Computed values

r2SCAN+rVV10 run on slab model of the monoclinic ZrO2 (011) surface (P21/c, free-standing, 8 cation layers), with 1 × (O replaced by NH) on each face per 38 Å² cell (remark: not checked against measurements) finished: surface stress along the cell's 5.13 Å edge (positive if tensile) = -0.77 N/m, surface stress perpendicular to the cell's 5.13 Å edge (positive if tensile) = 2.45 N/m, magnitude of the shear surface stress along the cell's 5.13 Å edge = 0.77 N/m